First-principles data

Q: What does r²SCAN+SOC give for S substituting for As (site 1 of 2) in B4PAs2Sb in Cm (1 in 12) (remark: doubtful: it includes the strain energy of another functional's geometry)?
A: The substitution energy is 1.62 eV.

Q: What does DFT (r2SCAN) give for Ir incorporated on the Te sublattice (6-fold site) in rhombohedral Te₄O₉ in R-3, rhombohedral (1-in-16 replacement) (remark: doubtful: it includes the strain energy of another functional's geometry)?
A: The substitution energy is 2.02 eV.

Task: estimate the hybrid DFT (HSE06) result for Co substituting for Pt in Fe4Pt in I4/m (1 in 5) (remark: doubtful: it includes the strain energy of another functional's geometry).
Answer: substitution energy 0.33 eV

Task: estimate the DFT (r2SCAN) result for P incorporated on the Ge sublattice in monoclinic Y₂GeO₅ in C2/c, monoclinic (1-in-4 replacement) (remark: doubtful).
Answer: substitution energy 0.34 eV

Task: estimate the optB88-vdW result for Ga incorporated on the Al sublattice in cubic TiRuRhAl in F-43m, cubic (1-in-8 replacement) (remark: doubtful: it includes the strain energy of another functional's geometry).
Answer: substitution energy 0.64 eV

Task: estimate the r²SCAN+rVV10 result for In incorporated on the Ga sublattice in hexagonal LaCo₃Ga₂ in P6/mmm, hexagonal (1-in-12 replacement) (remark: doubtful: it includes the strain energy of another functional's geometry).
Answer: substitution energy 0.87 eV

Task: estimate the hybrid DFT (HSE06) result for In incorporated on the Ag sublattice (site 6 of 6) in trigonal Ag₂Cu in P3m1, trigonal (1-in-24 replacement).
Answer: substitution energy -0.28 eV

Task: estimate the DFT-PBEsol result for Ga incorporated on the Mg sublattice (site 2 of 2) in orthorhombic ordered Mg₀.₇₅Hg₀.₂₅S in Pmn2₁, orthorhombic (1-in-12 replacement).
Answer: substitution energy 2.44 eV

Q: What does rSCAN give for Bi substituting for Sb in Sc3Hf2Sb3 in P63/mcm (1 in 12) (remark: doubtful: it includes the strain energy of another functional's geometry)?
A: The substitution energy is 0.89 eV.

Task: estimate the SevenNet-0 (machine-learned potential) result for Sb incorporated on the Se sublattice (site 2 of 2) in tetragonal LaLuCu₂O₂Se₂ in P4mm, tetragonal (1-in-8 replacement).
Answer: substitution energy 1.76 eV

Task: estimate the DFT (LDA) result for S incorporated on the As sublattice in chalcopyrite CdSnAs₂ (1-in-20 replacement) (remark: doubtful: it includes the strain energy of another functional's geometry).
Answer: substitution energy -0.47 eV

Q: What does hybrid DFT (HSE06) give for Rb incorporated on the K sublattice in rhombohedral KBrF₆ in R-3m, rhombohedral (1-in-8 replacement)?
A: The substitution energy is -0.08 eV.